Crystal & Symmetry & Functional & Result \\
\hline
Hg$_{7}$Si$_{16}$O$_{32}$Cl$_{14}$ & P-1, #2 & hybrid DFT (HSE06) & calculated bandgap 4.36 eV \\
FeB$_{2}$O$_{3}$F$_{2}$ & Cmc2$_{1}$, #36 & r2SCAN+U & maximum local magnetic moment 3.44 μB; saturation magnetisation μ_0M_s 0.00 T; FM stabilisation energy against the most favourable competing order -1 meV per magnetic atom \\